DFT results

Formula & System & Functional & Remark & Segregation energy at the most stable site, relative to the most stable site in bulk Cu (negative = bound) [eV] \\
\hline
N at the Σ13 (431)[-111] symmetric tilt grain boundary in fcc Cu & 1.02 solute atoms per nm² & RPBE & the same calculation in r2SCAN missed its lab check & -0.55 \\